Simulation summary

When wurtzite CdS (space group P63mc) (ε_biax = -2.4% in the (0001) plane, all other strains zero) is calculated with DFT-PBE, the min. optical phonon freq. at Γ (imag. as negative) is 38.88 1/cm.
When ZrPtGe (space group F-43m) (under 2 GPa pressure) is calculated with DFT-PBEsol, the min. optical phonon freq. at Γ (imag. as negative) is 181.8 1/cm and the mean high-frequency relative permittivity is 17.05.